Simulation summary

crystal & space group & case & theory & remark & σ$_{ideal}$ (uniaxial strain, first true-stress peak) [GPa] & engineering strain corresponding to the ideal tensile strength [%] \\
\hline
nickel monosilicide & Pnma, orthorhombic & MnP-type structure, axes b < a < c, in uniaxial strain normal to (010), lateral lattice held & RPBE & not checked against measurements; not well converged with the k-mesh, so an early peak may not be real; in r2SCAN an instability sets in before the peak & 30.8 & 33.8 \\